First-principles data

Crystal, Space group, Case, Theory, Result
Os2BaO6, P-31m, no spin, r2SCAN meta-GGA, formation energy per atom -1.60 eV per atom
Ca2RbH5, I4/mcm, -, r2SCAN meta-GGA, cell volume per atom 16.9 A^3/atom
La2CBr2, P-3m1, -, r²SCAN+rVV10, "calculated ΔE (lowest direct gap − fundamental gap, free-standing 1L) 0.00 eV; depth of the highest occupied state below the vacuum level in an isolated layer 5.57 eV; ΔE_vac across an isolated layer 0.00 eV; calculated band gap increase from bulk to freestanding monolayer 0.06 eV; areal magnetization of an isolated monolayer 0 μB per nm²"
Sc3CaSbTe4, P2_1/m, -, HSE06 hybrid DFT, calculated Eg 0.38 eV
BCl4Br, Cm, -, r²SCAN+D4, cell volume per atom 29.9 A^3/atom
MnPb8O, C2/m, -, r2SCAN meta-GGA, maximum magnetic moment on an individual atom 3.86 μB; μ0M 0.00 T; absolute spin polarisation at the Fermi level 0.0 %; energy by which FM order is favored over the best competing order -117 meV per magnetic atom
VCoO3, Cmcm, transition: Curie, "r²SCAN+U fit to orders, Monte Carlo", Curie temperature from energy mapping 60 K
OsSBr9, P1, -, r²SCAN+rVV10, formation energy per atom -0.11 eV per atom
InEu2Li4Sb, R-3m, -, r2SCAN meta-GGA, theoretical density 5.38 g cm⁻³; ΔE vs. competing phases 49 meV/atom; cohesive energy per atom 2.49 eV per atom; Fermi-level density of states 0.25 per eV per atom
Fe2CrO4, Imma, -, r2SCAN meta-GGA, cell volume per atom 10.4 A^3/atom
BiSrO2Br, I4mm, -, DFT (PBE), total magnetic moment per atom 0.00 μB per atom
MoMnMg2O6, R3, -, r2SCAN meta-GGA, maximum magnetic moment on an individual atom 3.95 μB; μ0M 0.00 T; energy by which FM order is favored over the best competing order -4.3 meV per magnetic atom